Computed values

With PBEsol, we obtain for tetragonal ordered ScSe0.8S0.2 [I4/m] a cell volume per atom of 19.2 Å3/atom.